First-principles data

1. Sc3Cd2InO8 in Cm: DFT (r2SCAN) formation energy per atom -2.6 eV/atom
2. MoP in P3m1, gold on the molybdenum site (AuMo), 1-in-18 replacement: SOGGA DOS near E$_{F}$ (about ±0.4 eV) 0.395 states/eV per atom
3. La$_{4}$Zn$_{4}$Si$_{3}$Ge in C2: DFT (PBEsol) polycrystalline P-wave velocity 5.067 km/s, v$_{t}$ (polycrystal) 3.063 km/s, Θ$_{D}$ (elastic) 361.2 K
4. ordered CdSe$_{0.75}$Te$_{0.25}$ in P3m1, iodine on the selenium site (ISe) (site 1 of 6), 1-in-18 replacement: hybrid DFT (HSE06) computed width of the largest electronic gap close to E$_{F}$ 0.469 eV, computed ε(lowest unoccupied) − ε(highest occupied) 0.000 eV
5. Sr$_{4}$In$_{2}$Au$_{6}$Sn$_{3}$Ge$_{5}$ in Fmm2: PET-OMAD-S (machine-learned potential) v$_{t}$ (polycrystal) 1.479 km/s, Θ$_{D}$ (elastic) 174.8 K
6. Ta$_{3}$Nb$_{2}$Te$_{4}$ in Cm: DFT (r2SCAN) (remark: doubtful: it relaxed to a cell whose proportions differ from the given one's by over 8%) polycrystalline P-wave velocity 3.255 km/s, v$_{t}$ (polycrystal) 1.823 km/s, Θ$_{D}$ (elastic) 210.2 K
7. Ga$_{2}$Al$_{2}$SbP$_{3}$ in Pm: DFT (PBEsol) hole effective mass (harmonic mean over directions) 0.205 m₀, ΔE$_{mix}$ vs. R3m GaAlSb$_{2}$ and R3m GaAlP$_{2}$ 48.70 meV atom⁻¹
8. In4Ga3P3As4 in Cm: N12 computed ε(lowest unoccupied) − ε(highest occupied) 0.000 eV